Computed values

An O atom (bonded to 1 In, 1 Ga and 2 Zn; 2.81 Å from the defect) at an O vacancy holding one H (charge -1; as H on metal; the missing O was bonded to 1 In and 3 Zn; nearest metals In at 1.4 Å, Zn at 2.2 Å, Zn at 2.4 Å, Zn at 3.0 Å and In at 3.2 Å) in InGaZnO₄ in the amorphous phase was studied in HSE06 on r²SCAN geometries (remark: such values missed their lab check; a learned potential made the glass; metals trap two of the electrons, and in HSE06 such forms are almost never as stable as charge +1; includes a lasting rearrangement of the glass), where its quadrupole coupling C_Q of ¹⁷O equals -3.33 MHz.
Within HSE06 on r²SCAN geometries, an O atom (bonded to 3 In; 2.89 Å from the defect) at interstitial H (charge -1; as H on metal; nearest metals In at 1.8 Å, In at 2.0 Å, In at 2.8 Å, In at 3.2 Å and In at 3.3 Å) in In₂O₃ in the amorphous phase (remark: such values missed their lab check; a learned potential made the glass; usually not the lowest form at this charge) is found to have a quadrupole coupling C_Q of ¹⁷O of 5.59 MHz.